With r2SCAN, we obtain for PaPt3 (space group P63/mmc) a crystal density of 18.85 g/cm^3, a decomposition energy ΔE_d (compound minus competing phases) of -78 meV/atom, a cohesive energy per atom of 6.91 eV/atom and a density of states at the Fermi level of 0.43 per eV per atom.
Calculations on CaZnTeS (space group R3m) with r2SCAN+rVV10 yield a crystal density of 3.69 g/cm^3, a decomposition energy ΔE_d (compound minus competing phases) of 211 meV/atom and a cohesive energy per atom of 3.67 eV/atom.
With r2SCAN, we obtain for Y4PtAl (space group F-43m) a crystal density of 6.08 g/cm^3, a decomposition energy ΔE_d (compound minus competing phases) of -9 meV/atom, a cohesive energy per atom of 4.97 eV/atom and a density of states at the Fermi level of 0.92 per eV per atom.
Calculations on Ce3Te4 (space group I-43d) with r2SCAN yield a crystal density of 6.81 g/cm^3, a decomposition energy ΔE_d (compound minus competing phases) of -6 meV/atom, a cohesive energy per atom of 4.77 eV/atom and a density of states at the Fermi level of 1.21 per eV per atom.
Calculations on Sr2CuGaO3S (space group P4/nmm) with r2SCAN+rVV10 yield a crystal density of 5.57 g/cm^3, a decomposition energy ΔE_d (compound minus competing phases) of 1 meV/atom and a cohesive energy per atom of 5.10 eV/atom.
With r2SCAN+rVV10, we obtain for RbCrSnS4 (space group Pm) a crystal density of 3.60 g/cm^3, a decomposition energy ΔE_d (compound minus competing phases) of -16 meV/atom and a cohesive energy per atom of 3.92 eV/atom.
With r2SCAN, we obtain for calcite-type FeBO3 (space group R-3c) a crystal density of 4.26 g/cm^3, a decomposition energy ΔE_d (compound minus competing phases) of 1 meV/atom and a cohesive energy per atom of 5.99 eV/atom. When FeBO3 (R-3c) is measured, the density is 4.28 g/cm³ (trigonal, 298 K, X-ray density).
Calculations on K3Ag2 (space group C2/c) with r2SCAN+rVV10 yield a crystal density of 3.02 g/cm^3, a decomposition energy ΔE_d (compound minus competing phases) of 109 meV/atom, a cohesive energy per atom of 1.71 eV/atom and a density of states at the Fermi level of 0.36 per eV per atom.
Calculations on Ba3Pd6In5 (space group Immm) with r2SCAN yield a crystal density of 8.03 g/cm^3, a decomposition energy ΔE_d (compound minus competing phases) of 49 meV/atom, a cohesive energy per atom of 3.70 eV/atom and a density of states at the Fermi level of 0.48 per eV per atom.
Calculations on ThGeO4 (space group I41/amd) with r2SCAN+rVV10 yield a crystal density of 7.14 g/cm^3, a decomposition energy ΔE_d (compound minus competing phases) of 18 meV/atom and a cohesive energy per atom of 6.69 eV/atom. In experiments on it, the density is 7.08 g/cm³ (zircon (β), directly measured density).
Calculations on SnV4O12 (space group P-1) with r2SCAN+rVV10 yield a crystal density of 4.28 g/cm^3, a decomposition energy ΔE_d (compound minus competing phases) of 33 meV/atom and a cohesive energy per atom of 5.75 eV/atom.
Calculations on La5Au2 (space group C2/c) with r2SCAN yield a crystal density of 7.82 g/cm^3, a decomposition energy ΔE_d (compound minus competing phases) of 24 meV/atom, a cohesive energy per atom of 4.30 eV/atom and a density of states at the Fermi level of 1.03 per eV per atom.